Simulation summary

aqueous reaction HOOCCOOH + Al(OH)2(NHAl(OH)2(H2O))(H2O) → Al(OH)2(OC(O)(C(O)(OH)))(H2O) + Al(OH)2(NH2)(H2O), purely implicit solvation in pure water, undissociated molecules at 1 M
functional: PBE0-D3(BJ)/SMD//B3LYP-D4
remark: checked against only a few measurements
ΔrG(25 °C): -53.0 kJ/mol

aq. reaction producing SiH₂F(GeH₃) + H₂O from HF + SiH₂(OH)(GeH₃), purely implicit solvation in pure water, undissociated molecules at 1 M
functional: PBE0-D3(BJ)/SMD//B3LYP-D4
remark: checked against only a few measurements; the continuum hydrates HF too weakly
ΔrG(25 °C): -29.4 kJ/mol

the aqueous reaction S(O)2(OH)(OOH) + Ge(OH)(SiH3)3 → H2SO4 + Ge(OH)(SiH3)2(OSiH3), undissociated molecules at 1 mol/L in pure water, no explicit solvent
functional: ωB97M-V/SMD//B3LYP-D4
remark: checked against only a few measurements
ΔrG(25 °C): -462.9 kJ/mol
electronic energy of reaction: -467.5 kJ/mol

aqueous reaction between H₂O and the [Si(O)(OSiH₃)₃]⁻ anion yielding SiH₃(OH) and [Si(O)(OH)(OSiH₃)₂]⁻, purely implicit solvation in pure water, undissociated molecules at 1 M
functional: ωB97M-V/C-PCM//B3LYP-D4
remark: checked against only a few measurements
ΔrG(25 °C): 9.8 kJ/mol

aq. reaction producing Ge(OOH)(GeH₃)₃ + GeH₃(OH) from H₂O₂ + Ge(GeH₃)₃(OGeH₃), purely implicit solvation in pure water, undissociated molecules at 1 M
functional: r2SCAN-D4/SMD//B3LYP-D4
remark: checked against only a few measurements
ΔrG(25 °C): -6.2 kJ/mol